Simulation summary

r2SCAN+rVV10//rev-vdW-DF2 gives the reaction CH3C(CH2)(CH3)NH2* + O* → CH3C(CH)(CH3)NH2* + OH* on W(110) (remark: not checked against measurements) a reaction energy relative to isolated adsorbed species, without coadsorbate interactions of 0.51 eV.
PBE0-D3(BJ)/SMD//B3LYP-D4 with no outer waters predicts that the aqueous conversion of [Zr(C2H5O2)(OH)(H2O)5]²⁺ (distorted capped octahedral, singlet, ligand bound by 1 alcohol O, protonated at alcohol O) to [Zr(C2H5O2)(OH)(H2O)6]²⁺ (dodecahedral, singlet, ligand bound by 1 alcohol O, protonated at alcohol O) (balanced by liquid water; ligand, in any protonation state: ethylene glycol) (remark: not checked against measurements) has a standard Gibbs free energy change at 25 °C of 14.7 kJ/mol.
optB88-vdW//rev-vdW-DF2 gives the reaction HfI4(g) + 2 SiH4(g) → HfSi2(s) + 2 H2(g) + 4 HI(g) (remark: this method missed its lab check, putting depositions too far uphill) a reaction energy (electronic) of 3.42 eV, a Gibbs reaction energy at 200 °C, all gases at 1 bar each of 1.60 eV, a Gibbs reaction energy at 300 °C, all gases at 1 bar each of 1.27 eV and a Gibbs reaction energy at 400 °C, all gases at 1 bar each of 0.93 eV.
r²SCAN gives HfO₂:Si,Ti (3.12 and 3.12 cat%, respectively) in the monoclinic P21/c phase (stress-free, one quasi-random Hf30SiTiO64 cell) (remark: not checked against measurements) an energy difference from the polar Pca2_1 phase, E − E(Pca2_1) of -60.4 meV per formula unit.
r²SCAN gives calcium diffusion via vacancies in cubic HfC (hafnium carbide) (space group Fm3̄m) (on Hf's site, paired with a vacancy of Hf) (remark: not checked against measurements) a solute–vacancy binding energy (positive = attractive) of 1.64 eV.
r²SCAN gives H_i in a-Sn-Zn-O (Sn:Zn = 1:1) (charge -1, with H bonded to Zn at 1.74 Å, Sn at 1.77 Å, and 2.40 Å from the nearest O) (remark: a learned potential made the glass; this method's wavenumbers just missed their lab check) a maximum harmonic vibrational wavenumber of H of 1922 cm⁻¹ and a net charge on H by Bader partitioning of -0.45 e.
HSE06 gives the sulfur–tellurium complex (S_Si–Te_Si) in diamond cubic Si (charge +1, spin 1/2, about Cs symmetry, nucleus: Si with 4 Si at 2.35 to 2.36 Å, 3.87 Å from the atom with the most spin) (remark: probably depends on the cell's size; sensitive to the k-mesh; the isotropic part lacks core polarization) a Fermi-contact hyperfine coupling a for silicon-29 of -18.2 MHz and a ²⁹Si anisotropic hyperfine parameter b (with A∥ = a + 2b) of -0.65 MHz.
r2SCAN+rVV10//rev-vdW-DF2 predicts that cleavage of SiH₃CH₃* into SiH₂CH₃* + H* on a tetragonal WSi₂(112) slab terminated by Si and pre-covered by 4.8 CH₃ per nm² (1.24 nm² cell) (remark: not checked against measurements; the surface itself rearranges) has a reaction energy relative to isolated adsorbed species, without coadsorbate interactions of -0.45 eV.
r2SCAN with half a core hole predicts that an O atom (neighbours Ga at 1.81 Å (which has 4 O), Zn at 2.01 Å (4 O), Zn at 2.09 Å (4 O), Zn at 2.13 Å (5 O)) in non-crystalline In–Ga–Zn oxide with [In]:[Ga]:[Zn] = 2:1:3 (defect-free, quenched sample 5, 1 eV broadening, energy scale calibrated to ZnO's measured peak) (remark: not checked against measurements; a learned potential made the glass) has an oxygen K-edge photoabsorption cross section at peak 1 of 3 of 0.84 Mb, a σ_abs at O K-edge peak 2 of 3 of 1.11 Mb and a σ_abs at the 3rd of 3 O K-edge peaks of 1.13 Mb.
rev-vdW-DF2//r2SCAN+rVV10 predicts that the reaction O-SiH2(NEt2)* + OH → O-SiH(NEt2)(OH)* + H (ligand's substitution by a radical; following O-H* + SiH2(NEt2)2 → O-SiH2(NEt2)* + HNEt2; the grafted Si is bonded to one O of the surface) on OH-terminated α-cristobalite SiO₂(101), 4.9 single SiOH/nm² (1.63 nm² cell) (remark: not checked against measurements) has a reaction energy from separated reactants to separated products of -1.78 eV and an energy change from separated reactants to products still adsorbed on the surface of -1.72 eV.
PBEsol ΔSCF on r2SCAN+rVV10 geometries predicts that a C atom (in C2H6N; bonded to 3 H and N; C-N 1.45 Å) of reacted HfCp(NMe2)3 (split into C9H17HfN2 (on Al and N) and C2H6N (on Al)) on clean (101̄0) surface of AlN (coverage 0.59 per nm²) (remark: its lab check passed, but had no case like this; other products may be lower) has a C 1s core-level binding energy (CLBE, from the surface's pre-adsorption vacuum level, aligned to one measured peak) of 289.94 eV.
r²SCAN predicts that substitutional platinum on the zirconium site in rhombohedral Pb₂ZrTiO₆ (lead zirconium titanium oxide) (space group R3m) (remark: this charge state isn't settled) has a nearest-neighbour distance d_NN of Pt (neighbour: O), charge +5 of 1.92 Å and a displacement of Pt from the lattice site in charge state +5 of 0.24 Å.
r²SCAN gives the molybdenum–vacancy complex (Moᵢ–V_Co) in cubic CoSi₂ (cobalt silicide) (space group Fm3̄m) (in a hole beside the vacant site) an Ω_rel (supercell size: 192 sites) of 12.1 Å^3, a distance from the point-defect atom to the closest silicon atom of 2.40 Å, a Mo–vacancy-centre distance of 2.53 Å and a Bader charge of the Mo defect atom of 0.12 e.
harmonic transition-state theory on rev-vdW-DF2 predicts that the cleavage of adsorbed SiH₄ to adsorbed SiH₃ plus adsorbed H on Ru/Si-terminated CsCl-type RuSi(110) precovered to 6.2 CO per nm² (0.97 nm² cell) (remark: this method missed its lab check on clean surfaces' barriers; it may split as it lands) has a log10 k_f(200 °C) in s⁻¹ of 6.6, a log10 k_f(300 °C) in s⁻¹ of 7.8 and a log10 k_f(400 °C) in s⁻¹ of 8.6.
HSE06 ΔSCF on r2SCAN geometries predicts that the nearest metal to an H on metal at an O vacancy holding one H (charge -1; with two electrons trapped on metals) in non-crystalline In–Ga–Zn oxide with [In]:[Ga]:[Zn] = 5:1:6 (remark: not checked against measurements; a learned potential made the glass; most sites may ionize in a larger cell; some sites include a lasting rearrangement of the glass; most sites are probably less stable than at charge +1) has a 1-sigma scatter of the In 3d core-electron binding energy shift (ΔCEBE) across 8 sites where the atom concerned is indium of 0.23 eV.
RPBE//r2SCAN+rVV10 gives β-Si₃N₄(0001) with 6.0 OH and 6.0 NH per nm², after adsorbing 2.7 HCl per nm² (1.50 nm² cell) (remark: a rebuilt layer, which a real surface needn't reach; the starting surface has a lower form) a vacuum level shift relative to the unmodified surface, referenced to the electrostatic potential deep in the slab of -0.85 eV.
r²SCAN gives an O atom (bonded to 1 Ga and 3 Zn; 2.71 Å from the defect) at an O vacancy holding one H (charge -1; as H on metal; the missing O was bonded to 2 In and 2 Zn; nearest metals In at 1.7 Å, In at 2.1 Å, Zn at 2.3 Å, Zn at 2.3 Å and In at 3.2 Å) in non-crystalline In–Ga–Zn oxide with [In]:[Ga]:[Zn] = 4:2:3 (remark: not checked against measurements; a learned potential made the glass; metals trap two of the electrons, and in HSE06 such forms are almost never as stable as charge +1; without the cell's charged background, about 0.2 eV higher per unit of positive charge; with the core hole its sign may differ) an O 1s XPS binding energy shift (initial-state approximation) referenced to the mean of all O sites in the defect-free film of 0.31 eV and an initial-state O 1s core-level binding energy shift relative to the same atom in the defect-free structure of 0.18 eV.
rev-vdW-DF2 gives the band of the bend of OH bonded to two Al and Ru (mixed with the bend of OH bonded to two Al; the highest in wavenumber of 3 such; one mode per cell) at the reacting site after the step O-H* + Ru(EtCp)2 → O-Ru(EtCp)* + EtCpH on (0001)-oriented α-Al₂O₃ with a hydroxylated surface (15.3 bridging OH sites/nm²) (1.4 nm² cell) (remark: not checked against measurements; the product may have lower forms) an IR intensity per cell with the field normal to the surface of 12 km/mol.
r²SCAN predicts that Pd on Ge's site in rutile GeO2 (space group P42/mnm) (net spin 0 μB at charge 0 and 1 μB at charge -1) (remark: such values missed their lab check) has a PL band width W(0 K) for hole capture by the -1 state of 0.61 eV.
LAK with a full core hole on r2SCAN geometries gives an O atom (neighbours Zn at 1.99 Å (which has 4 O), Zn at 2.07 Å (3 O), In at 2.11 Å (5 O), In at 2.22 Å (6 O); 3.22 Å from the defect) at an O vacancy (charge 0; the missing O was bonded to 4 Zn; nearest metals Zn at 1.6 Å, Zn at 1.7 Å, Zn at 1.8 Å, Zn at 1.8 Å and Ga at 3.5 Å) in non-crystalline In–Ga–Zn oxide with [In]:[Ga]:[Zn] = 1:1:4 (1 eV broadening, energy scale calibrated to ZnO's measured peak) (remark: such values missed their lab check; a learned potential made the glass) a rising-edge energy at 0.25 Mb in the O K-edge absorption spectrum of 531.69 eV, a centroid energy of the O K-edge absorption spectrum between 528 and 548 eV of 538.48 eV, an energy position of peak 1 of 2 in the O K-edge X-ray absorption near-edge structure of 533.0 eV and an O K-edge photoabsorption peak location (no. 2 of 2) of 540.4 eV.
r2SCAN+rVV10 predicts that W(CO)6 adsorbed on a free monolayer of WS2 (coverage 0.72 per nm², intact) has a distortion energy of the surface on adsorption of 0.00 eV, a deformation energy of the adsorbate of 0.01 eV, an interaction energy of adsorbate and substrate frozen in their adsorbed geometries of -0.38 eV and a dispersion component of the adsorption energy from the nonlocal correlation functional of -0.33 eV.
LAK on r2SCAN geometries gives an In atom (bonded to 5 O; 2.69 Å from the defect) at an O vacancy (charge +2; the missing O was bonded to 4 In; nearest metals In at 2.3 Å, In at 2.4 Å, In at 2.6 Å, In at 2.7 Å and Ga at 3.3 Å) in non-crystalline In–Ga–Zn oxide with [In]:[Ga]:[Zn] = 3:2:1 (remark: such values missed their lab check, which had only other elements; a learned potential made the glass; the structure isn't a minimum in HSE06; the sign means little, as η is near 1) a ¹¹⁵In quadrupole coupling C_Q (eQV_zz/h) of -276 MHz.
DD-PBE0 predicts that O_i in a-Ga-Zn-O (Ga:Zn = 2:1) (at a site where it rests at charge 0 as a peroxide ion, with O bonded to Ga at 1.89 Å, Ga at 2.00 Å, Zn at 2.45 Å, and O bonded to Zn at 1.97 Å, Ga at 2.07 Å, Fermi level at the conduction band minimum, against ½O2) (remark: a learned potential made the glass; not checked against measurements, and a related check on crystals missed; a single hole may be bound too weakly; one site in one model) has an energy of formation for charge state -1 of -0.47 eV.
r2SCAN with semicore states predicts that an O atom (bonded to 3 Ga at 1.86 to 1.95 Å) in non-crystalline In–Ga–Zn oxide with [In]:[Ga]:[Zn] = 1:4:1 (defect-free, quenched sample 4) (remark: such values missed their lab check; a learned potential made the glass) has a ¹⁷O quadrupole coupling constant (C_Q) of 4.22 MHz.